Computed values

## Ti3Al2N5 (titanium aluminum nitride) [C2/m]
r2SCAN results
density: 4.912 g/cm³
mean distance to the nearest neighbour: 2.041 Å
lattice constant a: 9.874 Å
lattice constant b: 2.920 Å
lattice constant c: 7.227 Å
β of the conventional cell: 119.7 °

## Ni-Fe-Pt compound Ni4FePt3 [I4/mmm]
PBEsol results
density: 14.60 g/cm³
mean distance to the nearest neighbour: 2.584 Å
lattice constant a: 5.281 Å
lattice constant c: 7.146 Å
mean distance from Fe to its 12 nearest neighbours: 2.603 Å
mean distance from Pt to its 12 nearest neighbours: 2.603 Å

## Si4Ge3C [P-43m]
PBEsol results
density: 3.928 g/cm³
mean distance to the nearest neighbour: 2.148 Å
lattice constant a: 5.250 Å
mean distance from Ge to its 4 nearest neighbours: 2.373 Å
mean distance from C to its 4 nearest neighbours: 2.013 Å

## YB3C3 [R3m]
PBEsol results
density: 3.887 g/cm³
mean distance to the nearest neighbour: 1.657 Å
mean distance from Y to its 6 nearest neighbours: 2.478 Å

## MgCd2Se2S [P21]
r2SCAN results
density: 4.543 g/cm³
mean distance to the nearest neighbour: 2.520 Å
lattice constant a: 7.318 Å
lattice constant b: 6.897 Å
lattice constant c: 7.334 Å
β of the conventional cell: 119.9 °

## ScGa2Al3N6 [C2/m]
PBEsol results
density: 5.276 g/cm³
mean distance to the nearest neighbour: 2.036 Å
lattice constant a: 5.109 Å
lattice constant b: 8.865 Å
lattice constant c: 5.140 Å
β of the conventional cell: 109.1 °

## LiNbO3-type GaFeO3 [R3c]
PBEsol results
remark: not the ground state
density: 5.778 g/cm³
mean distance to the nearest neighbour: 1.933 Å
lattice constant a: 5.046 Å
lattice constant c: 13.57 Å
mean distance from Fe to its 6 nearest neighbours: 2.052 Å
mean distance from Ga to its 6 nearest neighbours: 2.004 Å
measured: GaFeO3 (orthorhombic, Pna21): density 5.53 g/cm³ (single crystal, X-ray density, Ga(2-x)Fe(x)O3 with x near 1, X-ray diffraction)

## BiAuAgK4Sb [Cm]
PBE results
density: 4.582 g/cm³
mean distance to the nearest neighbour: 3.172 Å
mean distance from Sb to its 2 nearest neighbours: 2.707 Å
mean distance from Bi to its 2 nearest neighbours: 2.794 Å

## TiZrHfGeO8 [Pmmm]
PBE results
density: 6.193 g/cm³
mean distance to the nearest neighbour: 1.984 Å
lattice constant a: 3.103 Å
lattice constant b: 6.642 Å
lattice constant c: 6.743 Å
mean distance from Hf to its 6 nearest neighbours: 2.079 Å

## LiAg3 [Imm2]
PBE results
density: 7.950 g/cm³
mean distance to the nearest neighbour: 2.872 Å
lattice constant a: 2.940 Å
lattice constant b: 9.465 Å
lattice constant c: 4.962 Å
mean distance from Li to its 12 nearest neighbours: 2.903 Å

## TaNb3P4 (tantalum niobium phosphide) [Pmm2]
r2SCAN results
density: 7.591 g/cm³
mean distance to the nearest neighbour: 2.539 Å
lattice constant a: 3.329 Å
lattice constant b: 6.650 Å
lattice constant c: 5.766 Å
mean distance from P to its 6 nearest neighbours: 2.541 Å

## ZnMg3S2O2 [Cmmm]
PBEsol results
density: 3.547 g/cm³
mean distance to the nearest neighbour: 2.239 Å
lattice constant a: 7.003 Å
lattice constant b: 9.130 Å
lattice constant c: 3.433 Å
mean distance from O to its 6 nearest neighbours: 2.403 Å

## SnHfSi2O8 [Imm2]
PBEsol results
density: 6.604 g/cm³
mean distance to the nearest neighbour: 1.811 Å
lattice constant a: 6.348 Å
lattice constant b: 6.413 Å
lattice constant c: 5.946 Å
mean distance from Sn to its 6 nearest neighbours: 2.045 Å

## SnSiO4 [Pmn2_1]
PBEsol results
density: 5.858 g/cm³
mean distance to the nearest neighbour: 1.865 Å
lattice constant a: 2.963 Å
lattice constant b: 9.094 Å
lattice constant c: 4.435 Å
mean distance from Sn to its 6 nearest neighbours: 2.031 Å

## In2BiGaO6 (indium bismuth gallium oxide) [R3]
PBE results
density: 7.645 g/cm³
mean distance to the nearest neighbour: 2.106 Å
lattice constant a: 5.579 Å
lattice constant c: 14.61 Å
mean distance from In to its 6 nearest neighbours: 2.227 Å
mean distance from Bi to its 6 nearest neighbours: 2.391 Å

## Zn3CdTe4 (zinc cadmium telluride) [P-43m]
PBEsol results
density: 5.814 g/cm³
mean distance to the nearest neighbour: 2.653 Å
lattice constant a: 6.161 Å
mean distance from Zn to its 4 nearest neighbours: 2.636 Å
mean distance from Cd to its 4 nearest neighbours: 2.768 Å